Simulation summary

## 4H-carborundum, Os_Si, 4H polytype, charge -1, spin 1/2, on the hexagonal site of Si, about Cs symmetry, nucleus: C with 4 Si at 1.88 to 1.90 Å, 4.77 Å from the atom with the most spin, mean of 2 alike
r²SCAN on HSE06 geometries results
remark: in a test radical the isotropic part was over 25% off the all-electron value
A_iso(¹³C): 28.6 MHz
anisotropic ¹³C HFC A_aniso (A∥ = A_iso + 2A_aniso): 1.37 MHz

## diamond (carbon), Mg_C–v_C pair, charge -1, spin 3/2, about C2h symmetry, nucleus: C with 4 C at 1.53 to 1.55 Å, 2.41 Å from the atom with the most spin, mean of 4 alike, the higher in isotropic coupling's size of 2 such
HSE06 results
remark: the ground state is unsure
A_iso(¹³C): 6.95 MHz
anisotropic ¹³C HFC A_aniso (A∥ = A_iso + 2A_aniso): 1.19 MHz
N↑ − N↓ in the atom's Voronoi cell: 0.025 electrons
net s-electron spin within the atom's projector augmented-wave sphere: 0.004 electrons
site-projected net spin of p character (PAW sphere): 0.017 electrons